Simulation summary

Q: What does RPBE-D3//r²SCAN+rVV10 give for AlCl3 on AlN(10-10) where each outermost Al holds one NH2 and each outermost N holds one H (molecular adsorbate, areal density 1.08 nm⁻²) (remark: not checked against measurements; counts from the monomer, though the vapour can be largely dimers)?
A: The binding energy to the surface (negative if bound) is -2.19 eV.

Task: estimate the RPBE-D3//r²SCAN+rVV10 result for TiCl4/α-Al2O3(1-102), hydroxylated (terminal OH: 4.1 nm⁻², bridging OH: 4.1 nm⁻²) (molecular adsorbate, areal density 0.82 nm⁻²) (remark: not checked against measurements; a bond of the surface opens).
Answer: binding energy to the surface (negative if bound) -2.11 eV